DFT results

Within GGA-PBEsol, ordered Cs₀.₅K₀.₅HI₂ (#97) (pressure: 1 GPa) is found to have a volume of 34.5 Å³/atom. Within SevenNet-0 (machine-learned potential), LaRhF₆ (#148) is found to have a volume of 16.9 Å³/atom.